Calculated properties

DFT-PBEsol predicts that Cs2CuMnI5Cl (Fmm2) (spins 120° spiral) has a maximum local spin moment of 3.552 μ_B and a relative total energy (ferromagnetic start = 0) of 4.361 meV per Mn atom. PBEsol+DMFT predicts that Ge4 Nb4 Ta1 Ti1 (P4/m) ((110) in-plane biaxial strain of +0.75%) has a largest persistent d-electron local moment in the paramagnet of 0.164 μ_B, a maximum instantaneous local moment of a d shell of 1.723 μ_B and a ratio of the quasiparticle effective mass to the band mass of 1.106. DFT-HSE06 gives Cu1 Ni1 O2 (R-3m) (at the lattice parameters of CuFeO2) (remark: doubtful: a control may not isolate what it is meant to, or may not be quite as described) a magnetic moment per atom of 0.2 μB/atom. SevenNet-0 (machine-learned potential) predicts that O3 Pb1 Zn2 (Immm) has a K0 of 124 GPa. DFT-PBEsol predicts that Nb3Cu (P4/nmm) has a K0 of 179 GPa. rev-vdW-DF2 predicts that Br6 Ge2 Sn1 (C2/m) has a CBM effective mass of 0.38 m_0. HSE06+D3(BJ) gives C8H6Se2 (P21/c) (on the lattice of C8H6S2) (remark: without LO-TO splitting) a highest phonon wavenumber at q = 0 (without LO–TO splitting) of 3276 cm⁻¹. DFT (LDA) gives Ni8 V1 (I4/mmm) (remark: doubtful: it includes the strain energy of another functional's geometry) an enthalpy of formation of -0.1 eV atom⁻¹. DFT-PBEsol predicts that Ac2 Fe1 Na1 O6 (Fm-3m) (remark: not the ground state) has a lowest optical-branch frequency at the BZ center (negative for an imaginary mode) of -143.8 cm⁻¹. PBEsol+SOC gives Ca1 Co2 Mg1 Si2 (P-3m1) a magnetic moment per atom of 0.1 μB/atom. SevenNet-l3i5 (machine-learned potential) predicts that Ir2 Ta1 (Fd-3m) (at the lattice parameters of TaCo2) has a polycrystalline P-wave velocity of 6.014 km/s, a transverse acoustic velocity vT in polycrystalline form of 2.894 km/s and a Debye temperature (elastic) of 415.5 K. DFT-HSE06 predicts that Ag1 Ca1 Co1 Si2 (I-4m2) (at the lattice parameters of CaCoCuSi2) has a magnetic moment per atom of 0.4 μB/atom. RS-DDH gives AsSe2 (C2/m) a calculated band gap of 1.0 eV. PET-OMAD-S (machine-learned potential) gives Cu1 Ga1 Hg2 Se4 (Cm) a cell volume per atom of 25 Å³/atom. DFT-PBEsol gives C1 Ca2 Ir1 Zn1 (P4/mmm) (pressurized to 15 GPa) a near-Fermi-level density of states (DOS, window half-width ≈ 0.2 eV) of 0.441 states/eV per atom. N12 gives Au1 Ni2 S4 V1 (P-42m) (remark: doubtful: it includes the strain energy of another functional's geometry) an enthalpy of formation of -0.5 eV atom⁻¹.